With optB88-vdW, we obtain for B1 Sc3 Tl1 (Pm-3m) an electronic density of states near the Fermi level (within about 0.4 eV) of 1.027 states/eV per atom.

Calculations on Br1 Cl2 Lu1 (C2/m) with optB88-vdW yield a hole effective mass m_h* harmonically averaged over directions of 0.954 m0.

Calculations on Si substituting for Ga (8-fold site) in CaRhGa3 (I4mm) (1 in 15) with MACE-MPA-0 (machine-learned potential) yield a substitution energy E_sub of -0.13 eV.

With DFT (PBEsol), we obtain for the (100) surface of Cs2 Mn1 O4 Rb1 (Imm2) (film 12.5 angstroms in thickness) a largest local spin magnetic moment μ_spin of 1.447 μ_B.

With SevenNet-l3i5+D3(BJ) (machine-learned potential), we obtain for K2Fe2AlGaH12 (C2) (remark: doubtful: it relaxed to a cell whose proportions differ from the given one's by over 8%) a Voigt–Reuss–Hill shear modulus of 16.99 GPa, an E_VRH of 44.55 GPa, a highest Γ-point phonon frequency of the simulation cell of 1661 1/cm, a ν_H of 0.311, an aggregate compressional wave velocity V_P of 4.789 km/s and a transverse elastic wave velocity in the polycrystal of 2.509 km/s.

With rVV10, we obtain for a neutral Mo vacancy in WTiMo2Se8 (Imm2) (24-atom cell, from the pure elements) an E_f of 4.27 eV.

With HISS, we obtain for ScPd6PbGe (P-6) a calculated E_g of 0.00 eV.

Calculations on the (110) surface of Al1 Pd4 Sc5 (P4/mmm) (film 9.3 angstroms in thickness) with r2SCAN+SOC (remark: doubtful: it includes the strain energy of another functional's geometry) yield a surface energy of 1.29 J/m2.

With vdW-DF-C09, we obtain for the (0001) surface of triiron silicide (Fe3Si) (P63/mmc) (film 6.1 angstroms in thickness) a WF of 4.94 eV.

With DFT (PBEsol), we obtain for the (10-10) surface of Cr1 Ni5 (P-62m) (film 7.4 angstroms in thickness) a surface energy of 2.85 J/m2.

Calculations on Ga substituting for Ge (site 3 of 3) in K2Cu3Ge5O14 (P-1) (1 in 5) with r2SCAN meta-GGA yield a substitution energy E_sub of 0.37 eV.

With HSE06 hybrid DFT, we obtain for Hf2 N1 Ti1 (Immm) (remark: doubtful: it includes the strain energy of another functional's geometry) an E_f of -0.99 eV/atom.

With r2SCAN+rVV10, we obtain for a neutral Nb_Sn center in K2 Nb1 O6 Sn1 (Fm-3m) (40-site supercell, all Δμ = 0 relative to the elemental phases) an E_f of -6.28 eV.

With SevenNet-0 (machine-learned potential), we obtain for the (110) surface of WPd4Au (Pmmm) (9.1 Å film) a surface energy of 1.43 J/m2.

Calculations on the (110) surface of H1 N1 Zr1 (F-43m) (film 5.3 angstroms in thickness) with r2SCAN meta-GGA yield a CBM depth below vacuum of 3.31 eV.

Calculations on a neutral Sc_Hf center (site 2 of 3) in Hf5 N6 Sc1 (C2/m) (36-site supercell, all Δμ = 0 relative to the elemental phases) with PET-OMat-S (machine-learned potential) yield an E_f of -0.66 eV.

Calculations on the (100) surface of Ag2 Ge1 Mg1 O4 (I-4) (film 10.0 angstroms in thickness) with DFT (PBEsol) yield a calculated E_g of 0.77 eV.

With WC, we obtain for Zn substituting for Ga (site 4 of 5) in In3Ga5P7As (Pmm2) (1 in 10) (remark: doubtful: it includes the strain energy of another functional's geometry) a substitution energy E_sub of 0.88 eV.

Calculations on the (10-10) surface of Bi2 Pd1 Sn3 Sr3 (P-62m) (film 14.1 angstroms in thickness) with r2SCAN+SOC yield an electronic density of states near the Fermi level (within about 0.2 eV) of 0.296 states/eV per atom.

With DFT (PBEsol), we obtain for a neutral H_i center in Al3 Ga3 N7 Sc1 (Cm) (42-site supercell, all Δμ = 0 relative to the elemental phases) an E_f of 1.97 eV.

With HSE06 hybrid DFT, we obtain for Ga2 Y1 Zn2 (I4/mmm) (remark: doubtful: differences from other cells or methods may come from unequal k-meshes, smearings or other settings) an electronic density of states near the Fermi level (within about 0.4 eV) of 0.205 states/eV per atom.

Calculations on Ni3 Ti7 (P63mc) with DFT (PBEsol) yield an electronic density of states near the Fermi level (within about 0.4 eV) of 1.307 states/eV per atom, a Voigt–Reuss–Hill shear modulus of 20.77 GPa, an E_VRH of 59.37 GPa, an elastic constant C11 of 167.9 GPa, an elastic constant C12 of 133.7 GPa and an elastic constant C13 of 126.0 GPa.

With B1WC, we obtain for a neutral Sb vacancy (site 4 of 4) in In8PAs3Sb4 (Pm) (32-atom cell) (remark: doubtful) a calculated energy separation between the highest filled and lowest empty states of 0.000 eV, a total spin moment m_s of the cell of 0.001 μ_B and a largest local spin magnetic moment μ_spin of 0.000 μ_B.

Calculations on a neutral Va_La center in In1 La1 Y2 (I-4m2) (simulation box of 36 atoms) with r2SCAN meta-GGA yield an electronic density of states near the Fermi level (within about 0.4 eV) of 1.135 states/eV per atom.

With r2SCAN meta-GGA, we obtain for a (010) film of ScAlO3 (about 8 Å thick (on the ordered crystal's own axes), with Ga for the outermost Sc) a calculated minimum direct band gap of 3.684 eV.

With DFT (PBEsol), we obtain for a Zn_In center in In1 O4 Pd2 (C2/c) (sublattice concentration 1/4) a substitution energy E_sub of 1.92 eV.

With DFT (PBEsol), we obtain for the (110) surface of Nb2Ru3In (P4/mmm) (4.5 Å film) a WF of 4.60 eV.

Calculations on a N_C center (site 5 of 7) in C7 Nb3 Ta1 Ti3 (R3m) (doped with 4.76% nitrogen) with r2SCAN meta-GGA yield an electronic density of states near the Fermi level (within about 0.4 eV) of 0.293 states/eV per atom.

With PET-OMat-S (machine-learned potential), we obtain for the (100) surface of Fe1 Ni3 Pt4 (I4/mmm) (film 5.7 angstroms in thickness) a surface energy of 2.15 J/m2.

With rMS-RPBEl, we obtain for a neutral Al_La center in Al1 Ir1 La1 (Pnma) (simulation box of 24 atoms) an electronic density of states near the Fermi level (within about 0.4 eV) of 0.564 states/eV per atom.

With r2SCAN meta-GGA, we obtain for a neutral Zn vacancy in BeZnSe2 (P-4m2) (32-atom cell, from the pure elements) an E_f of 3.57 eV.

Calculations on Ta2AlC MAX phase with HSE12s yield an electronic density of states near the Fermi level (within about 0.4 eV) of 0.263 states/eV per atom.